First-principles data

rutile SnO2, As_O defect, chemical potentials referenced to the elemental phases
functional: HSE
remark: a lower state may be missing; not checked against measurements
defect formation energy at the valence band maximum (q = +1): 4.75 eV
defect formation energy at the valence band maximum (q = 0): 7.42 eV